KAgF6 in R-3m, no. 166 by mBEEF (remark: doubtful: it includes the strain energy of another functional's geometry) -> enthalpy of formation -1.53 eV/atom
NaAuO2 (sodium aurate) in Cmcm, no. 63, (100) facet, film thickness 5.4 Å by HISS -> E_vac − E_CBM 2.92 eV